| crystal | method | remark | result |
|---|---|---|---|
| amorphous arsenic-selenium-sulfur (5 at.% As, 55 at.% Se and 40 at.% S) | r²SCAN | a learned potential made the glass | εs 7.57 |
| amorphous indium-germanium-tellurium-selenium (20 at.% In, 27 at.% Ge, 17 at.% Te and 36 at.% Se) | r2SCAN with HSE06's shift | a learned potential made the glass; this method failed a lab check: Tauc gap, between like materials | theoretical band gap energy by the Tauc method 0.724 eV |
| amorphous germanium-antimony-tellurium-selenium (11 at.% Ge, 25 at.% Sb, 29 at.% Te and 35 at.% Se) | r2SCAN+rVV10 | a learned potential made the glass | density 5.232 g/cc; Young's modulus (Y) 18.7 GPa; average number of nearest neighbors per atom 2.59; mean bond length ⟨d⟩ 2.657 Å; formation energy -0.103 eV per atom |
| amorphous Si17.4La9.1Zr5.6Ti2.8O65.2 | r²SCAN | a learned potential made the glass | εs 12.6 |
| amorphous Ge2Sb5Te3 | r2SCAN with HSE06's shift | a learned potential made the glass; this method failed a lab check: Tauc gap, between like materials | theoretical band gap energy by the Tauc method 0.285 eV |
| amorphous Hf21.7La13.9O64.3 | r²SCAN | a learned potential made the glass | εs 22.8 |
| amorphous Ta16.8La5.5Nb4.9Hf3.4O69.4 | r²SCAN | a learned potential made the glass | εs 20.4 |
| amorphous Si21.7B11.5P1.7O65 | r2SCAN+rVV10 | a learned potential made the glass | density 2.121 g/cc; Young's modulus (Y) 48.7 GPa; mean number of nearest neighbours around a cation 3.68; mean bond length ⟨d⟩ 1.547 Å; formation energy -2.79 eV per atom |
| amorphous Ge18Sb15Ga10Te57 | r2SCAN+rVV10 | a learned potential made the glass | density 5.562 g/cc; Young's modulus (Y) 25.0 GPa; average number of nearest neighbors per atom 2.88; mean bond length ⟨d⟩ 2.750 Å; formation energy -0.0499 eV per atom |
| amorphous Si43C40O9H8 at 2.671 g/cm³ | r²SCAN | a learned potential made the glass | εs 9.85 |
| amorphous Si21K11.5B6.6Li2.1O58.8 | r²SCAN | a learned potential made the glass | εs 5.55 |
| amorphous germanium-tellurium-sulfur (18 at.% Ge, 14.8 at.% Te and 67.2 at.% S) | r2SCAN+D3 | a learned potential made the glass | theoretical band gap (tail states excluded) 1.84 eV |
| amorphous iron-cobalt-boron (50 at.% Fe, 38 at.% Co and 12 at.% B) | r²SCAN | a learned potential made the glass | density 7.910 g/cc; average number of nearest neighbors per atom 12.4; mean bond length ⟨d⟩ 2.498 Å; formation energy 0.0399 eV per atom |
| amorphous Fe85B10P5 | r²SCAN | a learned potential made the glass | density 7.335 g/cc; average number of nearest neighbors per atom 12.3; mean bond length ⟨d⟩ 2.530 Å; formation energy 0.0281 eV per atom |
| amorphous boron-carbon (5 at.% B and 95 at.% C, density 3.399 g/cm³) | r2SCAN with HSE06's shift | a learned potential made the glass; this method failed a lab check: refractive index | refractive index at a wavelength of 633 nm 2.626 |
| amorphous Si89Y6Al5 oxynitride with 79% N | r2SCAN with HSE06's shift | a learned potential made the glass | theoretical band gap energy by the Tauc method 4.70 eV; refractive index at a wavelength of 633 nm 1.968 |
| amorphous arsenic-selenium-sulfur (5 at.% As, 75 at.% Se and 20 at.% S) | r2SCAN+rVV10 | a learned potential made the glass | density 3.825 g/cc; Young's modulus (Y) 12.0 GPa; average number of nearest neighbors per atom 2.05; mean bond length ⟨d⟩ 2.311 Å; formation energy 0.0869 eV per atom |
| amorphous Zn30.8Ge10.6In2.6O55.9 | r2SCAN+rVV10 | a learned potential made the glass | density 5.369 g/cc; Young's modulus (Y) 88.7 GPa; mean number of nearest neighbours around a cation 4.35; mean bond length ⟨d⟩ 1.948 Å; formation energy -1.65 eV per atom |
| amorphous SiTe2S | r²SCAN | a learned potential made the glass | εs 9.49 |
| amorphous Ti23.8Bi5.2La1.7Te3.8O65.5 | r2SCAN+rVV10 | a learned potential made the glass | density 5.072 g/cc; Young's modulus (Y) 90.3 GPa; mean number of nearest neighbours around a cation 5.54; mean bond length ⟨d⟩ 2.045 Å; formation energy -2.84 eV per atom |
| amorphous Mg24.2Al15.4Ti4.4O56 | HSE06 | a learned potential made the glass | theoretical bandgap with tail states 4.77 eV |
| amorphous Zr9.7Hf9.4La8Ti7.6O65.3 | r2SCAN+rVV10 | a learned potential made the glass | density 6.487 g/cc; Young's modulus (Y) 124 GPa; mean number of nearest neighbours around a cation 6.48; mean bond length ⟨d⟩ 2.189 Å; formation energy -3.65 eV per atom |
| amorphous Zn70Ga20In10 oxide | r2SCAN with HSE06's shift | a learned potential made the glass | refractive index at a wavelength of 633 nm 2.030 |
| amorphous Ge37Te63 | r²SCAN | a learned potential made the glass | εs 25.9 |